Simulation summary

Calculations on rhombohedral RaTi(BO3)2 in No. 166 with r2SCAN shifted to the HSE06 gap yield a refractive index extrapolated to infinite wavelength of 1.90, an electronic contribution to the dielectric constant of 3.61, a real part of the complex refractive index at 589 nm of 1.94, a long-wavelength refractive-index anisotropy of 0.123, a birefringence (λ = 589 nm) of 0.137 and an Abbe number Vd of 28.
Calculations on orthorhombic Rb2PbCl4 in No. 55 with r2SCAN shifted to the HSE06 gap + SOC yield a refractive index extrapolated to infinite wavelength of 1.76, an electronic contribution to the dielectric constant of 3.12, a real part of the complex refractive index at 589 nm of 1.81, a long-wavelength refractive-index anisotropy of 0.037, a birefringence (λ = 589 nm) of 0.043 and an Abbe number Vd of 22.